Simulation summary

Calculations on ordered Zn5In0.5Ga1.5O8 [P2/m, no. 10] with DFT (r2SCAN) yield a density of 5.93 g/cm³ and a cohesive energy (E_coh) of 4.13 eV/atom. Calculations on NaPrTe2 [I41/amd, no. 141] with r²SCAN+rVV10 yield a density of 5.25 g/cm³ and an energy above the convex hull of competing phases of 20 meV per atom. Calculations on Mo2N3 [Cm] with DFT (r2SCAN) yield a density of 7.19 g/cm³, an energy above the convex hull of competing phases of 23 meV per atom, a cohesive energy (E_coh) of 5.62 eV/atom and a Fermi-level density of states of 0.04 per eV per atom. With DFT (r2SCAN), we obtain for Mn4AlSn2Sb2 [P2/m, no. 10] a density of 6.55 g/cm³, an energy above the convex hull of competing phases of 130 meV per atom, a cohesive energy (E_coh) of 3.18 eV/atom and a Fermi-level density of states of 0.45 per eV per atom. Calculations on Ac5Sb4F3 [C2, no. 5] with r²SCAN+rVV10 yield a density of 7.56 g/cm³ and a cohesive energy (E_coh) of 5.22 eV/atom. Calculations on Rb3TlSn4O6 [R3] with DFT (r2SCAN) yield a density of 5.30 g/cm³, an energy above the convex hull of competing phases of 36 meV per atom and a cohesive energy (E_coh) of 3.87 eV/atom. With DFT (r2SCAN), we obtain for Cs2LuF5 [Cmcm, no. 63] a density of 4.60 g/cm³, an energy above the convex hull of competing phases of 44 meV per atom and a cohesive energy (E_coh) of 4.92 eV/atom. With DFT (r2SCAN), we obtain for FePt2Cd [I4/mmm, no. 139] a density of 14.94 g/cm³, an energy above the convex hull of competing phases of 80 meV per atom, a cohesive energy (E_coh) of 4.57 eV/atom and a Fermi-level density of states of 0.21 per eV per atom. With DFT (r2SCAN), we obtain for Sc5Re2O12 [C2/m, no. 12] a density of 6.08 g/cm³, an energy above the convex hull of competing phases of 39 meV per atom and a cohesive energy (E_coh) of 6.72 eV/atom. Calculations on Ga6SnO10F2 [Cm, no. 8] with rev-vdW-DF2 yield a density of 5.62 g/cm³ and an energy above the convex hull of competing phases of 19 meV per atom. With r²SCAN+rVV10, we obtain for BaCd4Al12TeSe8S12 [Fmm2, no. 42] a density of 3.66 g/cm³ and a cohesive energy (E_coh) of 4.08 eV/atom. With DFT-PBEsol, we obtain for LaPd6ThS8 [Pm-3, no. 200] a density of 7.08 g/cm³ and a Fermi-level density of states of 0.29 per eV per atom. With DFT (r2SCAN), we obtain for NiPdSi [Pnma, no. 62] a density of 8.59 g/cm³, an energy above the convex hull of competing phases of 22 meV per atom, a cohesive energy (E_coh) of 5.10 eV/atom and a Fermi-level density of states of 0.20 per eV per atom. Calculations on AlHfTe3 [P-3m1] (no spin) with r²SCAN+rVV10 yield a density of 6.46 g/cm³, a cohesive energy (E_coh) of 4.24 eV/atom and a Fermi-level density of states of 0.519 per eV per atom. With r²SCAN+rVV10, we obtain for Pb3Bi4Te6 [R-3m] a density of 8.23 g/cm³, an energy above the convex hull of competing phases of 8 meV per atom, a cohesive energy (E_coh) of 2.98 eV/atom and a Fermi-level density of states of 0.02 per eV per atom. With r²SCAN+rVV10, we obtain for NiSi3 [P21/m, no. 11] a density of 4.27 g/cm³, an energy above the convex hull of competing phases of 121 meV per atom, a cohesive energy (E_coh) of 4.99 eV/atom and a Fermi-level density of states of 0.28 per eV per atom. With r²SCAN0, we obtain for Ca15PdO16 [P42/mmc, no. 131] a density of 4.01 g/cm³ and an energy above the convex hull of competing phases of 500 meV per atom. With DFT (r2SCAN), we obtain for CsLi17Nb18O36 [P-3m1, no. 164] a density of 5.87 g/cm³, an energy above the convex hull of competing phases of 36 meV per atom and a cohesive energy (E_coh) of 5.97 eV/atom. With DFT (r2SCAN), we obtain for MnCr3O6 [P21, no. 4] a density of 5.24 g/cm³, an energy above the convex hull of competing phases of 31 meV per atom and a cohesive energy (E_coh) of 5.39 eV/atom. With r²SCAN+rVV10, we obtain for CsHf2Te3Se [P21/m, no. 11] a density of 6.44 g/cm³, an energy above the convex hull of competing phases of -9 meV per atom, a cohesive energy (E_coh) of 4.70 eV/atom and a Fermi-level density of states of 0.36 per eV per atom. With DFT (r2SCAN), we obtain for CmN [Fm-3m] a density of 13.58 g/cm³, an energy above the convex hull of competing phases of -272 meV per atom, a cohesive energy (E_coh) of 5.86 eV/atom and a Fermi-level density of states of 0.10 per eV per atom. With DFT (r2SCAN), we obtain for Sc4Pt7As6 [Im-3m] a density of 11.39 g/cm³, an energy above the convex hull of competing phases of 278 meV per atom, a cohesive energy (E_coh) of 5.08 eV/atom and a Fermi-level density of states of 0.82 per eV per atom. Calculations on LaSiAsO6 [P312, no. 149] with DFT (r2SCAN) yield a density of 5.34 g/cm³, an energy above the convex hull of competing phases of 97 meV per atom and a cohesive energy (E_coh) of 5.82 eV/atom. With rev-vdW-DF2, we obtain for BiSe2 [C2/m, no. 12] (treated as non-magnetic) a density of 7.33 g/cm³ and a Fermi-level density of states of 0.502 per eV per atom. Calculations on Fe3Al2O2N [P-3m1, no. 164] with DFT (r2SCAN) yield a density of 5.40 g/cm³, an energy above the convex hull of competing phases of 244 meV per atom, a cohesive energy (E_coh) of 5.39 eV/atom and a Fermi-level density of states of 0.33 per eV per atom. Calculations on CaMg2Ni9 [R-3m] with DFT (r2SCAN) yield a density of 6.54 g/cm³, an energy above the convex hull of competing phases of -2 meV per atom, a cohesive energy (E_coh) of 4.07 eV/atom and a Fermi-level density of states of 0.75 per eV per atom. Calculations on CsPd4S2 [Cmmm, no. 65] with DFT (r2SCAN) yield a density of 7.11 g/cm³, an energy above the convex hull of competing phases of 45 meV per atom, a cohesive energy (E_coh) of 3.82 eV/atom and a Fermi-level density of states of 0.83 per eV per atom. Calculations on Ti2BeGe3Te [P4/nmm, no. 129] with DFT (r2SCAN) yield a density of 6.16 g/cm³, an energy above the convex hull of competing phases of 68 meV per atom, a cohesive energy (E_coh) of 4.31 eV/atom and a Fermi-level density of states of 0.25 per eV per atom. Calculations on C2SF6 [P21/m, no. 11] with r²SCAN+rVV10 yield a density of 2.41 g/cm³, an energy above the convex hull of competing phases of 551 meV per atom and a cohesive energy (E_coh) of 3.79 eV/atom. Calculations on K3GaV2O8 [C2, no. 5] with DFT (r2SCAN) yield a density of 3.11 g/cm³, an energy above the convex hull of competing phases of 31 meV per atom and a cohesive energy (E_coh) of 5.08 eV/atom. Calculations on Sc4Zr2Ti3Al19 [Pmmm, no. 47] with DFT (r2SCAN) yield a density of 3.55 g/cm³, an energy above the convex hull of competing phases of 36 meV per atom, a cohesive energy (E_coh) of 4.41 eV/atom and a Fermi-level density of states of 0.37 per eV per atom. Calculations on NbCoNi14Cu14H16 [P4] with DFT (r2SCAN) yield a density of 8.43 g/cm³, an energy above the convex hull of competing phases of 43 meV per atom, a cohesive energy (E_coh) of 3.65 eV/atom and a Fermi-level density of states of 0.34 per eV per atom.